Task: estimate the r2SCAN meta-GGA result for C grain boundary diffusion along the Σ9 (221)[1-10] symmetric tilt boundary in fcc Au (remark: this method missed its lab check).
Answer: activation energy for migration of interstitial C along [1-10] 0.43 eV and activation energy for migration of interstitial C along [11-4] 0.70 eV

Q: What does DFT (PBEsol) give for intragranular diffusion of C in bulk Ru (remark: the same calculation in r2SCAN missed its lab check)?
A: The migration energy of the C interstitial is 1.58 eV.

Q: What does RPBE give for C diffusion along the Σ5 (001) twist grain boundary in bcc Mo (remark: the same calculation in r2SCAN missed its lab check)?
A: The activation energy for migration of interstitial C along [310] is 1.81 eV and the activation energy for migration of interstitial C along [-130] is 1.81 eV.